Q: What does MACE-MPA-0 (machine-learned potential) give for a neutral Ge monovacancy in rhombohedral Co2LaGe [R-3m] (vs. pure elements, 32 atoms/cell)?
A: The energy of formation is 2.95 eV.

Q: What does SCAN give for a neutral Si monovacancy in CaF2-type NiSi2 (in the silicon-rich limit, using a cell of 24 atoms) (remark: doubtful: it includes the strain energy of another functional's geometry)?
A: The energy of formation is 0.65 eV.

Task: estimate the DFT (PBE) result for a neutral N monovacancy in wurtzite GaN (in the nitrogen-rich limit, using a cell of 36 atoms).
Answer: energy of formation 3.57 eV

Task: estimate the PET-OMat-S (machine-learned potential) result for a neutral Li interstitial in hexagonal YSeH [P-6m2] (vs. pure elements, 24 atoms/cell).
Answer: energy of formation 0.20 eV

Task: estimate the MACE-MPA-0 (machine-learned potential) result for a neutral S monovacancy in a sheet of TaS2 (in the sulfur-rich limit, using a cell of 36 atoms).
Answer: energy of formation 2.54 eV

Task: estimate the WC result for a neutral Te monovacancy (next to 1 Cd and 3 Zn) in rhombohedral ordered Zn0.5Cd0.5Te [R3m] (vs. pure elements, 28 atoms/cell) (remark: doubtful: it includes the strain energy of another functional's geometry).
Answer: energy of formation 2.95 eV

Task: estimate the revTPSS result for a neutral Al monovacancy (next to 4 As) in tetragonal Al3As2Sb [I-4m2] (vs. pure elements, 54 atoms/cell) (remark: doubtful: it includes the strain energy of another functional's geometry).
Answer: energy of formation 3.46 eV

Q: What does PET-OMat-S (machine-learned potential) give for a neutral Ge monovacancy (6-fold site) in gamma-Ge3N4 [Fd-3m] (in the nitrogen-rich limit, using a cell of 28 atoms)?
A: The energy of formation is 6.91 eV.

Q: What does DFT (PBE) give for a neutral P-on-As antisite (next to 2 Al and 2 Ga) in GaAl3P2As2 [P1] (32-atom cell, from the pure elements) (remark: doubtful: it includes the strain energy of another functional's geometry)?
A: The energy of formation is -0.28 eV.

Task: estimate the DFT-LDA result for a neutral Se monovacancy in beta-InSe (In-rich chemical potentials, 32 atoms per supercell, biaxial ε_∥ = +1.5% in (0001)) (remark: doubtful: it includes the strain energy of another functional's geometry).
Answer: energy of formation 1.71 eV

Q: What does LAK give for neutral antisite In on the Al sublattice (site 2 of 2) in rhombohedral Al2InScO6 [R3] (vs. pure elements, 40 atoms/cell) (remark: doubtful: it includes the strain energy of another functional's geometry)?
A: The energy of formation is 4.74 eV.

Q: What does RPBE give for a neutral native Sb interstitial in half-Heusler MnIrSb (vs. pure elements, 24 atoms/cell) (remark: doubtful: it includes the strain energy of another functional's geometry)?
A: The energy of formation is 2.27 eV.

Task: estimate the DFT-LDA result for a neutral Si monovacancy (next to 2 Nb, 4 Pt and 2 Si) in orthorhombic Pt2NbSi3 [Pmc2_1] (vs. pure elements, 24 atoms/cell).
Answer: energy of formation 3.40 eV

Q: What does DFT (PBEsol) give for a neutral Cs vacancy in CsMn2P2 [I4/mmm] (25-atom cell, from the pure elements) (remark: doubtful: the run may have ended in a false, metastable or unconverged electronic or spin state)?
A: The energy of formation is 1.56 eV.

Q: What does optB88-vdW give for neutral antisite Cu on the Al sublattice in tetragonal Al4CuRu [P4/mmm] (vs. pure elements, 24 atoms/cell) (remark: doubtful: it includes the strain energy of another functional's geometry)?
A: The energy of formation is 0.44 eV.

Q: What does PET-OMat-S (machine-learned potential) give for a neutral Ge monovacancy in trigonal CdGeNAs [P3m1] (vs. pure elements, 36 atoms/cell)?
A: The energy of formation is 3.76 eV.